When GaTa3 (Pm-3n) is calculated with BLYP, the lowest optical-branch frequency at the BZ center (negative for an imaginary mode) is -48.20 cm-1.